VHfSe₄ in C2/m
functional: r2SCAN+rVV10
DOS(E_F) (with SOC): 0.25 per eV per atom

TaAgAl2 in P4/mmm
functional: r2SCAN meta-GGA
DOS(E_F) (with SOC): 0.24 per eV per atom

Pt₃NiLa₂Si₄ in P-4m2
functional: r2SCAN meta-GGA
DOS(E_F) (with SOC): 0.53 per eV per atom
cohesive energy with SOC: 5.72 eV atom⁻¹

Sn₂Co₃Hf₂ in R3m
functional: r2SCAN meta-GGA
DOS(E_F) (with SOC): 0.55 per eV per atom